Calculated properties

With r²SCAN, we obtain for TiVO4 in I41md (+2% uniaxial strain along [100]) a total magnetic moment per atom of 0.2 μB per atom. With GGA-PBEsol, we obtain for Ba2IrNiO6 in Fm-3m (remark: doubtful) a total magnetic moment per atom of 0.5 μB per atom. With GGA-PBEsol, we obtain for Na2AlFeO4 in P2/m a total magnetic moment per atom of 0.0 μB per atom. Calculations on Mn3Sn in Pm-3n with BEEF-vdW (remark: not the ground state) yield a total magnetic moment per atom of 2.6 μB per atom.